Within r2SCAN meta-GGA, Rh2MnGa in Fm-3m is found to have a bulk modulus B$_{0}$ of 199 GPa.